First-principles data

* Ag (fcc) sigma-9 (221)[1-10] symmetric tilt boundary containing Ni, Ag substitutional site, 0.6 Å off the boundary plane, 1 solute/0.76 nm²: r2SCAN (remark: this method missed its lab check) impurity segregation energy with respect to the substitutional position in bulk Ag (negative = attractive) -0.05 eV